With r2SCAN meta-GGA, we obtain for TaNb2Si6 (#21) a unit cell dimension a of 4.790 Å, a lattice constant b of 8.293 Å and a lattice parameter c of 6.571 Å.
With DFT (PBEsol), we obtain for the (0 0 1) surface plane of scheelite-type ScVO4 (#88) (t_film = 10.5 Å) an ionization potential of 7.75 eV.